Simulation summary

Hg4ZnS5 in R3m
functional: Stillinger-Weber (force field)
atomic volume: 24 Å³/atom

Ga<sub>5</sub>AlTe<sub>5</sub>Se, nanosheet
functional: r2SCAN
EA: 3.8 eV